First-principles data

When Ac₂IF₅ (Immm) is calculated with r2SCAN, the mean Ac Bader volume is 21.6 Å³, the mean I Bader volume is 47.7 Å³ and the mean F Bader volume is 15.4 Å³. When MgNb2O6 (P21/c) is calculated with r2SCAN, the electron effective mass me* at 4° to [101̄] is 7.3 mₑ and the electron mass transverse to that direction is 1.6 mₑ. When Rb2KPaCl8 (P2/m) is calculated with r2SCAN+rVV10, the calculated min. direct gap (incl. SOC) is 0.45 eV. When AuSn₂As (R3̄m) is calculated with r2SCAN, the average Bader charge of Au is -0.76 e, the average Bader charge of Sn is 0.75 e and the average Bader charge of As is -0.75 e. We ran r2SCAN+rVV10 on Na2CaUSe4 (P2/m) and found that its hole effective mass along b is 0.74 mₑ and its hole effective mass along the a axis is 7.5 mₑ. We ran r2SCAN on HfNb₈ (C2/m) and found that its elastic stiffness C46 is -3.8 GPa. We ran r2SCAN on Zn5Ga2Al12 (Immm) and found that its density of states at the Fermi level is 0.35 per eV per atom. We ran r2SCAN on CeNbO₄I (C2/m) and found that its total magnetic moment per atom is 0.06 μB per atom.